Rb3La(O2)3 [P-62m, No. 189] was studied in HSE06, where its volume equals 23.1 Å³ per atom.
Within r2SCAN+rVV10, Cs2KZn3As3 [P-62m, No. 189] is found to have a density of 4.64 g/cm³, an energy above competing phases of 20 meV/atom and a cohesive energy of 2.42 eV/atom.